Computed values

| Compound | Space group | Theory | Result |
|---|---|---|---|
| Cs2Ge2SiO7 | Cc, No. 9 | G0W0 from r²SCAN | theoretical G₀W₀ gap 6.15 eV |
| Cd9Au2La | I41/amd, No. 141 | r²SCAN | density ρ 9.85 g/cm^3; decomposition energy (negative if stable) 7 meV per atom; cohesive energy (E_coh) 1.98 eV atom⁻¹; total DOS at the Fermi energy 0.28 per eV per atom |
| Al5LiSb4Te2 | C2, No. 5 | r²SCAN | ΔEf -0.43 eV atom⁻¹ |
| InSc2Au2AgO6 | C2/m, No. 12 | r²SCAN | magnetic moment 0.00 μB/atom |